Simulation summary

compound; symmetry; case; theory; remark; result
trigonal Sn5ZnSe3Te3; P3m1; -; PET-MAD-S 1.6 (machine-learned potential); without LO-TO splitting; ω_max(Γ) 179 1/cm
Zr5Au3; P4/mmm; -; PBEsol; -; bulk modulus B0 135 GPa
Li2CuPS4; Pc; on the lattice of Li2CuSbS4; LC-ωPBE; -; computed E_gap 8.50 eV
tetragonal TaMn2P2; I4/mmm; constrained to the ZrMn2P2 lattice; BLYP; -; DOS near EF (about ±0.2 eV) 1.061 states/eV per atom